Computed values

Compound; Symmetry; System; Theory; Remark; Result
copper dialuminide; #140; P bound to the Cu vacancy, phosphorus with 2 Cu and 8 Al in its coordination shell; r2SCAN meta-GGA; not checked against measurements; "E_b of interstitial P to the vacancy (no ZPE, E_b > 0 for attraction) 1.21 eV; ZPE-corrected binding energy of interstitial phosphorus to the vacancy (positive for attraction) 1.23 eV"
AlIr; #221; P bound to the Al vacancy, phosphorus with 8 Ir and 6 Al in its coordination shell; PBEsol on rescaled r2SCAN geometries; "not checked against measurements; the real crystal is probably full of vacancies, unlike this ideal one; the small cell strains the interstitial, raising its energy"; "E_b of interstitial P to the vacancy (no ZPE, E_b > 0 for attraction) 4.81 eV; P–vacancy binding energy (relative to interstitial P, positive for attraction, with r2SCAN ZPE correction) 4.86 eV"
iridium; #225; vacancy-trapped phosphorus, nearest neighbors of P: 12 Ir; PBEsol on rescaled r2SCAN geometries; "not checked against measurements; the small cell strains the interstitial, raising its energy"; "E_b of interstitial P to the vacancy (no ZPE, E_b > 0 for attraction) 4.28 eV; P–vacancy binding energy (relative to interstitial P, positive for attraction, with r2SCAN ZPE correction) 4.35 eV"
ruthenium aluminide; #221; P bound to the Al vacancy, phosphorus with 8 Ru and 6 Al in its coordination shell; r2SCAN meta-GGA; "not checked against measurements; the lone vacancy reconstructs, with one Ru atom moved from its own site to a site of Al"; "E_b of interstitial P to the vacancy (no ZPE, E_b > 0 for attraction) 6.82 eV; ZPE-corrected binding energy of interstitial phosphorus to the vacancy (positive for attraction) 6.87 eV"
copper; #225; vacancy-trapped phosphorus, nearest neighbors of P: 12 Cu; r2SCAN+rVV10 on rescaled r2SCAN geometries; not checked against measurements; "E_b of interstitial P to the vacancy (no ZPE, E_b > 0 for attraction) 3.75 eV; P–vacancy binding energy (relative to interstitial P, positive for attraction, with r2SCAN ZPE correction) 3.78 eV"
nickel monoaluminide; #221; P bound to the Al vacancy, phosphorus with 8 Ni and 6 Al in its coordination shell; PBEsol on rescaled r2SCAN geometries; "not checked against measurements; the lone vacancy reconstructs, with one Ni atom moved from its own site to a site of Al"; "E_b of interstitial P to the vacancy (no ZPE, E_b > 0 for attraction) 5.25 eV; P–vacancy binding energy (relative to interstitial P, positive for attraction, with r2SCAN ZPE correction) 5.28 eV"